Computed values

S5SeZn6 in P31m, trigonal, neutral point defect V_Zn (site 3 of 3), periodic cell with 36 atoms by r2SCAN => mean radial displacement of the defect's first coordination shell (positive outward) -0.043 Å, largest host-atom relaxation distance 0.154 Å
HgZn5S4Te2 in R3, neutral Zn vacancy (site 1 of 3), 24-atom cell by PBEsol => mean radial displacement of the defect's first coordination shell (positive outward) -0.180 Å, largest host-atom relaxation distance 0.298 Å
BC2F2LiO4 in Cmcm, orthorhombic, neutral point defect V_O (site 1 of 2), periodic cell with 40 atoms by HSE06 => mean radial displacement of the defect's first coordination shell (positive outward) -0.266 Å, largest host-atom relaxation distance 0.539 Å
Ni31Si12 in P321, neutral Ni vacancy (site 8 of 8), 43-atom cell by r2SCAN => mean radial displacement of the defect's first coordination shell (positive outward) -0.041 Å, largest host-atom relaxation distance 0.084 Å